Simulation summary

Compound; Symmetry; System; Functional; Remark; Result
RhRuMnGe; F4̄3m; ε_biax = -2% in the (001) plane; GGA-PBEsol; -; "density of states N(E) averaged over approximately EF ± 0.2 eV 0.577 states/eV per atom; ⟨vF⟩ 2.338 10⁵ m/s; spin polarisation near the Fermi level 93.61 %; largest atomic spin magnetic moment 3.294 Bohr magnetons; E_MAE (easy axis > 0) 0.031 meV atom⁻¹; MAE per unit volume (positive for easy-axis anisotropy) 0.378 MJ/m³"
CuLaO₃; R3̄c; uniaxially strained by -3% along [0001], zero transverse strain; r2SCAN meta-GGA; -; "density of states N(E) averaged over approximately EF ± 0.2 eV 0.244 states/eV per atom; total energy per atom referenced to zero strain 10.82 meV atom⁻¹; tension-positive uniaxial stress -9.844 GPa"
CoTi₂Si₂; P4/mbm; -; HSE12+SOC; -; density of states N(E) averaged over approximately EF ± 0.2 eV 0.236 states/eV per atom
Sn₃NiEu; I4mm; -; GGA-PBEsol; -; "density of states N(E) averaged over approximately EF ± 0.2 eV 0.585 states/eV per atom; spin polarisation near the Fermi level 42.24 %; largest atomic spin magnetic moment 6.566 Bohr magnetons"
Sn₂Pt₄MgSr; R3̄m; uniaxially strained by +1.5% along [0001], zero transverse strain; GGA-PBEsol; -; density of states N(E) averaged over approximately EF ± 0.2 eV 0.352 states/eV per atom
Pd₅ScSb; P4/mmm; -; GGA-PBEsol; -; density of states N(E) averaged over approximately EF ± 0.2 eV 0.212 states/eV per atom
In3GaP4; R-3m; at 1.5 GPa; r2SCAN meta-GGA; doubtful; density of states N(E) averaged over approximately EF ± 0.2 eV 0.454 states/eV per atom
PtCo₃Mn₄; P4/mmm; -; HSE06 hybrid DFT; -; "density of states N(E) averaged over approximately EF ± 0.2 eV 0.536 states/eV per atom; spin polarisation near the Fermi level -58.44 %; largest atomic spin magnetic moment 3.815 Bohr magnetons"
Sc4FeZn; P4/mmm; -; r2SCAN-L; doubtful: the average over energy may be far from the value at the Fermi level itself, and can even change the other way; density of states N(E) averaged over approximately EF ± 0.2 eV 0.901 states/eV per atom
Pt2RhAl3; P4/mmm; -; r2SCAN+rVV10; -; density of states N(E) averaged over approximately EF ± 0.2 eV 0.369 states/eV per atom
ReVTe₄; Cm; at a pressure of 4 GPa; HSEsol; -; density of states N(E) averaged over approximately EF ± 0.2 eV 0.251 states/eV per atom
MgTi2C; R-3m; -; SCAN; -; "density of states N(E) averaged over approximately EF ± 0.2 eV 0.525 states/eV per atom; ⟨vF⟩ 2.898 10⁵ m/s"